Simulation summary

compound; space group; theory; μ_orb of Cr (spins ∥ [1 0 −0.86]) [Bohr magnetons]; μ_orb of V (spins ∥ [1 0 −0.86]) [Bohr magnetons]
Li2CrVO4; C2/m; r²SCAN + spin-orbit coupling; -0.022; -0.029